{"compound": "wurtzite ZnO with Li on 8.33% of the cation sites and Al on 8.33% of the cation sites", "system": "stress-free, one quasi-random Zn40Li4Al4O48 cell", "method": "LDA", "remark": "the same calculation in r2SCAN+rVV10 missed its lab check", "electronic dielectric constant in the basal plane": 4.52, "high-frequency dielectric constant parallel to the c axis": 4.57}
{"compound": "Zn-Ge co-doped wurtzite AlN with 25% Zn and 25% Ge on the cation sites", "system": "0 GPa, Al24Zn12Ge12N48 quasirandom supercell, single configuration", "method": "r²SCAN", "remark": "the same calculation in r2SCAN+rVV10 missed its lab check", "electronic dielectric constant in the basal plane": 4.95, "high-frequency dielectric constant parallel to the c axis": 5.14}
{"compound": "hexagonal wurtzite Al0.67Sc0.33N with a cation-site Zn fraction of 4.17% and an anion-site O fraction of 4.17%", "system": "0 GPa, Al30Sc16Zn2N46O2 quasirandom supercell, single configuration", "method": "HSE", "remark": "the same calculation in r2SCAN+rVV10 missed its lab check", "electronic dielectric constant in the basal plane": 4.72, "high-frequency dielectric constant parallel to the c axis": 4.98}
{"compound": "Li-Si co-doped wurtzite GaN with 8.33% Li and 16.7% Si on the cation sites", "system": "0 GPa, Ga36Si8Li4N48 quasirandom supercell, single configuration", "method": "r²SCAN", "remark": "the same calculation in r2SCAN+rVV10 missed its lab check", "electronic dielectric constant in the basal plane": 5.10, "high-frequency dielectric constant parallel to the c axis": 5.24}
{"compound": "wurtzite Al0.75Sc0.25N with Y on 16.7% of the cation sites", "system": "(0001) film at -3% biaxial strain, one quasi-random Al28Sc12Y8N48 cell", "method": "r²SCAN", "remark": "the same calculation in r2SCAN+rVV10 missed its lab check", "electronic dielectric constant in the basal plane": 5.22, "high-frequency dielectric constant parallel to the c axis": 5.36}
{"compound": "wurtzite Ga0.75Sc0.25N with Al on 25% of the cation sites", "system": "stress-free, one quasi-random Ga24Sc12Al12N48 cell", "method": "r²SCAN", "remark": "the same calculation in r2SCAN+rVV10 missed its lab check", "electronic dielectric constant in the basal plane": 5.35, "high-frequency dielectric constant parallel to the c axis": 5.52}
{"compound": "Li-In co-doped wurtzite ZnO with 25% Li and 25% In on the cation sites", "system": "0 GPa, Zn24Li12In12O48 quasirandom supercell, single configuration", "method": "r²SCAN", "remark": "the same calculation in r2SCAN+rVV10 missed its lab check", "electronic dielectric constant in the basal plane": 4.22, "high-frequency dielectric constant parallel to the c axis": 4.33}
{"compound": "scandium-doped wurtzite Zn0.67Mg0.33O (4.17% of the cation sites) with 2.08% compensating cation vacancies", "system": "0 GPa, Zn29Mg16Sc2O48 quasirandom supercell, single configuration", "method": "r²SCAN", "remark": "the same calculation in r2SCAN+rVV10 missed its lab check", "electronic dielectric constant in the basal plane": 3.58, "high-frequency dielectric constant parallel to the c axis": 3.65}
{"compound": "Be-Ti co-doped wurtzite GaN with 12.5% Be and 12.5% Ti on the cation sites", "system": "0 GPa, Ga36Be6Ti6N48 quasirandom supercell, single configuration", "method": "r²SCAN", "remark": "the same calculation in r2SCAN+rVV10 missed its lab check", "electronic dielectric constant in the basal plane": 5.79, "high-frequency dielectric constant parallel to the c axis": 6.06}
{"compound": "w-AlN:B with B at 8.33% of cation sites", "system": "(0001) film, +2% biaxial strain, one Al44B4N48 SQS", "method": "GGA-PBEsol", "remark": "the same calculation in r2SCAN+rVV10 missed its lab check", "electronic dielectric constant in the basal plane": 4.69, "high-frequency dielectric constant parallel to the c axis": 4.86}
{"compound": "B-Y co-doped wurtzite AlN with 8.33% B and 8.33% Y on the cation sites", "system": "0 GPa, Al40B4Y4N48 quasirandom supercell, single configuration", "method": "HSE", "remark": "the same calculation in r2SCAN+rVV10 missed its lab check", "electronic dielectric constant in the basal plane": 4.46, "high-frequency dielectric constant parallel to the c axis": 4.56}
{"compound": "w-Ga0.75Sc0.25N:Y with Y at 8.33% of cation sites", "system": "0 GPa, Ga32Sc12Y4N48 quasirandom supercell, single configuration", "method": "r2SCAN+rVV10", "remark": "this method missed its lab check", "electronic dielectric constant in the basal plane": 5.84, "high-frequency dielectric constant parallel to the c axis": 5.96}
{"compound": "w-AlN:Y with Y at 8.33% of cation sites", "system": "(0001) film, 0% biaxial strain, one Al44Y4N48 SQS", "method": "GGA-PBEsol", "remark": "the same calculation in r2SCAN+rVV10 missed its lab check", "electronic dielectric constant in the basal plane": 4.85, "high-frequency dielectric constant parallel to the c axis": 5.05}
{"compound": "Mg-Si co-doped wurtzite AlN with 4.17% Mg and 4.17% Si on the cation sites", "system": "0 GPa, Al44Mg2Si2N48 quasirandom supercell, single configuration", "method": "HSE", "remark": "the same calculation in r2SCAN+rVV10 missed its lab check", "electronic dielectric constant in the basal plane": 4.13, "high-frequency dielectric constant parallel to the c axis": 4.31}
{"compound": "w-ZnO:Ca with Ca at 8.33% of cation sites", "system": "0 GPa, Zn44Ca4O48 quasirandom supercell, single configuration", "method": "HSE", "remark": "the same calculation in r2SCAN+rVV10 missed its lab check", "electronic dielectric constant in the basal plane": 3.65, "high-frequency dielectric constant parallel to the c axis": 3.70}
{"compound": "w-Al0.75Sc0.25N:B with B at 2.08% of cation sites", "system": "0 GPa, Al35Sc12BN48 quasirandom supercell, single configuration", "method": "r2SCAN+rVV10", "remark": "this method missed its lab check", "electronic dielectric constant in the basal plane": 4.82, "high-frequency dielectric constant parallel to the c axis": 5.04}
{"compound": "Mg-Hf co-doped wurtzite AlN with 12.5% Mg and 12.5% Hf on the cation sites", "system": "0 GPa, Al36Mg6Hf6N48 quasirandom supercell, single configuration", "method": "LDA", "remark": "the same calculation in r2SCAN+rVV10 missed its lab check", "electronic dielectric constant in the basal plane": 4.97, "high-frequency dielectric constant parallel to the c axis": 5.30}
{"compound": "w-Zn0.67Mg0.33O:Be with Be at 16.7% of cation sites", "system": "0 GPa, Zn24Mg16Be8O48 quasirandom supercell, single configuration", "method": "r²SCAN", "remark": "the same calculation in r2SCAN+rVV10 missed its lab check", "electronic dielectric constant in the basal plane": 3.44, "high-frequency dielectric constant parallel to the c axis": 3.52}
{"compound": "wurtzite AlN:B with 25% cation substitution and B columns running along the c axis", "system": "fully relaxed Al36B12N48 supercell", "method": "r²SCAN", "remark": "the same calculation in r2SCAN+rVV10 missed its lab check", "electronic dielectric constant in the basal plane": 4.37, "high-frequency dielectric constant parallel to the c axis": 4.54}
{"compound": "Mg-Ta co-doped wurtzite AlN with 25% Mg and 12.5% Ta on the cation sites", "system": "0 GPa, Al30Mg12Ta6N48 quasirandom supercell, single configuration", "method": "LDA", "remark": "the same calculation in r2SCAN+rVV10 missed its lab check", "electronic dielectric constant in the basal plane": 5.13, "high-frequency dielectric constant parallel to the c axis": 5.57}
{"compound": "Ca-Ge co-doped wurtzite AlN with 16.7% Ca and 16.7% Ge on the cation sites", "system": "0 GPa, Al32Ca8Ge8N48 quasirandom supercell, single configuration", "method": "r²SCAN", "remark": "the same calculation in r2SCAN+rVV10 missed its lab check", "electronic dielectric constant in the basal plane": 4.68, "high-frequency dielectric constant parallel to the c axis": 4.80}
{"compound": "wurtzite AlN with Li on 12.5% of the cation sites and Hf on 25% of the cation sites", "system": "stress-free, one quasi-random Al30Hf12Li6N48 cell", "method": "LDA", "remark": "the same calculation in r2SCAN+rVV10 missed its lab check", "electronic dielectric constant in the basal plane": 5.45, "high-frequency dielectric constant parallel to the c axis": 5.88}
{"compound": "w-Al0.67Sc0.33N:B with B at 16.7% of cation sites", "system": "(0001) film, +3% biaxial strain, one Al24Sc16B8N48 SQS", "method": "LDA", "remark": "the same calculation in r2SCAN+rVV10 missed its lab check", "electronic dielectric constant in the basal plane": 5.80, "high-frequency dielectric constant parallel to the c axis": 6.11}
{"compound": "germanium-doped wurtzite AlN (6.25% of the cation sites) with 2.08% compensating cation vacancies", "system": "0 GPa, Al44Ge3N48 quasirandom supercell, single configuration", "method": "HSE", "remark": "the same calculation in r2SCAN+rVV10 missed its lab check", "electronic dielectric constant in the basal plane": 4.19, "high-frequency dielectric constant parallel to the c axis": 4.36}
{"compound": "Zn-Zr co-doped wurtzite AlN with 8.33% Zn and 8.33% Zr on the cation sites", "system": "(0001) film, -1% biaxial strain, one Al40Zn4Zr4N48 SQS", "method": "r²SCAN", "remark": "the same calculation in r2SCAN+rVV10 missed its lab check", "electronic dielectric constant in the basal plane": 4.66, "high-frequency dielectric constant parallel to the c axis": 4.96}
{"compound": "Mg-V co-doped wurtzite AlN with 8.33% Mg and 4.17% V on the cation sites", "system": "0 GPa, Al42Mg4V2N48 quasirandom supercell, single configuration", "method": "r2SCAN+rVV10", "remark": "this method missed its lab check", "electronic dielectric constant in the basal plane": 4.52, "high-frequency dielectric constant parallel to the c axis": 4.75}
{"compound": "germanium-doped wurtzite Al0.67Sc0.33N (12.5% of the cation sites) with 4.17% compensating cation vacancies", "system": "0 GPa, Al24Sc16Ge6N48 quasirandom supercell, single configuration", "method": "GGA-PBEsol", "remark": "the same calculation in r2SCAN+rVV10 missed its lab check", "electronic dielectric constant in the basal plane": 5.59, "high-frequency dielectric constant parallel to the c axis": 5.86}
{"compound": "wurtzite Al0.83Sc0.17N with Ga on 33.3% of the cation sites", "system": "stress-free, one quasi-random Al24Ga16Sc8N48 cell", "method": "GGA-PBEsol", "remark": "the same calculation in r2SCAN+rVV10 missed its lab check", "electronic dielectric constant in the basal plane": 5.39, "high-frequency dielectric constant parallel to the c axis": 5.60}
{"compound": "w-AlN:Sc with Sc at 33.3% of cation sites", "system": "(0001) film, 0% biaxial strain, one Al32Sc16N48 SQS", "method": "r²SCAN", "remark": "the same calculation in r2SCAN+rVV10 missed its lab check", "electronic dielectric constant in the basal plane": 4.95, "high-frequency dielectric constant parallel to the c axis": 5.19}
{"compound": "wurtzite GaN with Mg on 12.5% of the cation sites and Zr on 12.5% of the cation sites", "system": "stress-free, one quasi-random Ga36Mg6Zr6N48 cell", "method": "r²SCAN", "remark": "the same calculation in r2SCAN+rVV10 missed its lab check", "electronic dielectric constant in the basal plane": 5.65, "high-frequency dielectric constant parallel to the c axis": 5.86}
{"compound": "Be-Sn co-doped wurtzite GaN with 16.7% Be and 16.7% Sn on the cation sites", "system": "0 GPa, Ga32Be8Sn8N48 quasirandom supercell, single configuration", "method": "GGA-PBEsol", "remark": "the same calculation in r2SCAN+rVV10 missed its lab check", "electronic dielectric constant in the basal plane": 6.37, "high-frequency dielectric constant parallel to the c axis": 6.62}
{"compound": "w-AlN:La with La at 33.3% of cation sites", "system": "(0001) film, -2% biaxial strain, one Al32La16N48 SQS", "method": "LDA", "remark": "the same calculation in r2SCAN+rVV10 missed its lab check", "electronic dielectric constant in the basal plane": 6.71, "high-frequency dielectric constant parallel to the c axis": 6.71}